Crystal  Symmetry  Theory  Calculated excess of the smallest direct bandgap over the fundamental bandgap at the DD-RSH-CAM level [eV]
MgAl2TiO6  R3  DD-RSH-CAM  0.04
PbBa2Cl6  P-62m  DD-RSH-CAM with spin-orbit coupling  0.45
Cs2TeBr6  P-3m1  DD-RSH-CAM with spin-orbit coupling  0.34
Hg2BrCl  I4mm  DD-RSH-CAM with spin-orbit coupling  0.72